Computed values

Na2TlIn6 (R-3m) by r2SCAN → plasma frequency 4.89 eV, rms Fermi velocity 8.14 ×10⁵ m/s, resistivity times mean free path 17.9 ×10⁻¹⁶ Ω m², lowest plasma frequency 4.39 eV, highest plasma frequency 5.74 eV, resistivity times mean free path along best axis 14.2 ×10⁻¹⁶ Ω m²
Hf2Mo3B4 (Pnma) by r2SCAN → plasma frequency 1.91 eV, rms Fermi velocity 2.86 ×10⁵ m/s, resistivity times mean free path 40.8 ×10⁻¹⁶ Ω m², lowest plasma frequency 1.79 eV, highest plasma frequency 2.00 eV, resistivity times mean free path along best axis 38.4 ×10⁻¹⁶ Ω m²
Hf4Ru2In5 intermetallic (P2/m) by r2SCAN → plasma frequency 3.29 eV, rms Fermi velocity 4.03 ×10⁵ m/s, resistivity times mean free path 20.2 ×10⁻¹⁶ Ω m², lowest plasma frequency 2.62 eV, highest plasma frequency 3.87 eV, resistivity times mean free path along best axis 15.7 ×10⁻¹⁶ Ω m²
Ta4NiGa intermetallic (P4/mcc) by r2SCAN → plasma frequency 2.46 eV, rms Fermi velocity 2.85 ×10⁵ m/s, resistivity times mean free path 25.2 ×10⁻¹⁶ Ω m², lowest plasma frequency 2.11 eV, highest plasma frequency 3.04 eV, resistivity times mean free path along best axis 17.7 ×10⁻¹⁶ Ω m²
Sc6OsZn5 intermetallic (Cmmm) by r2SCAN → plasma frequency 3.41 eV, rms Fermi velocity 3.55 ×10⁵ m/s, resistivity times mean free path 16.2 ×10⁻¹⁶ Ω m², lowest plasma frequency 3.20 eV, highest plasma frequency 3.69 eV, resistivity times mean free path along best axis 13.7 ×10⁻¹⁶ Ω m²
DyB2C2 (P4/mbm) by r2SCAN → plasma frequency 5.33 eV, rms Fermi velocity 8.02 ×10⁵ m/s, resistivity times mean free path 14.9 ×10⁻¹⁶ Ω m², lowest plasma frequency 5.32 eV, highest plasma frequency 5.33 eV, resistivity times mean free path along best axis 13.9 ×10⁻¹⁶ Ω m²
strontium aluminum silicide (Sr2Al2Si) (C2/m) by r2SCAN → plasma frequency 2.56 eV, rms Fermi velocity 5.15 ×10⁵ m/s, resistivity times mean free path 39.9 ×10⁻¹⁶ Ω m², lowest plasma frequency 1.04 eV, highest plasma frequency 3.79 eV, resistivity times mean free path along best axis 19.0 ×10⁻¹⁶ Ω m²
tungsten rhodium boride (W3RhB3) (Cmcm) by r2SCAN → plasma frequency 3.54 eV, rms Fermi velocity 3.43 ×10⁵ m/s, resistivity times mean free path 15.5 ×10⁻¹⁶ Ω m², lowest plasma frequency 2.93 eV, highest plasma frequency 4.27 eV, resistivity times mean free path along best axis 11.2 ×10⁻¹⁶ Ω m²
TiVAg intermetallic (I4/mmm) by r2SCAN → plasma frequency 3.75 eV, rms Fermi velocity 3.28 ×10⁵ m/s, resistivity times mean free path 12.5 ×10⁻¹⁶ Ω m², lowest plasma frequency 3.40 eV, highest plasma frequency 3.91 eV, resistivity times mean free path along best axis 11.1 ×10⁻¹⁶ Ω m²
Ca4PdSn8 intermetallic (Pmm2) by r2SCAN → plasma frequency 4.30 eV, rms Fermi velocity 6.26 ×10⁵ m/s, resistivity times mean free path 18.0 ×10⁻¹⁶ Ω m², lowest plasma frequency 2.96 eV, highest plasma frequency 5.14 eV, resistivity times mean free path along best axis 12.7 ×10⁻¹⁶ Ω m²
La3RhIn3Pb2 (P-62m) by r2SCAN → plasma frequency 2.53 eV, rms Fermi velocity 3.91 ×10⁵ m/s, resistivity times mean free path 30.9 ×10⁻¹⁶ Ω m², lowest plasma frequency 2.23 eV, highest plasma frequency 3.05 eV, resistivity times mean free path along best axis 19.2 ×10⁻¹⁶ Ω m²
strontium magnesium fluoride (Sr4Mg6F19) (I23) by r2SCAN → plasma frequency 2.06 eV, rms Fermi velocity 5.83 ×10⁵ m/s, resistivity times mean free path 67.1 ×10⁻¹⁶ Ω m²
ErNi4Au intermetallic (F-43m) by r2SCAN → plasma frequency 3.17 eV, rms Fermi velocity 2.38 ×10⁵ m/s, resistivity times mean free path 15.0 ×10⁻¹⁶ Ω m², spin polarisation of current -7 %
TiTaNi6 intermetallic (P-6m2) by r2SCAN → plasma frequency 3.09 eV, rms Fermi velocity 3.21 ×10⁵ m/s, resistivity times mean free path 18.2 ×10⁻¹⁶ Ω m², lowest plasma frequency 2.47 eV, highest plasma frequency 4.06 eV, resistivity times mean free path along best axis 9.31 ×10⁻¹⁶ Ω m²
Y6Mg23Ru intermetallic (Fm-3m) by r2SCAN → plasma frequency 2.32 eV, rms Fermi velocity 2.61 ×10⁵ m/s, resistivity times mean free path 26.5 ×10⁻¹⁶ Ω m²
CaRh2Zn4 (P42/mnm) by r2SCAN → plasma frequency 4.89 eV, rms Fermi velocity 6.33 ×10⁵ m/s, resistivity times mean free path 14.3 ×10⁻¹⁶ Ω m², lowest plasma frequency 4.28 eV, highest plasma frequency 5.93 eV, resistivity times mean free path along best axis 10.1 ×10⁻¹⁶ Ω m²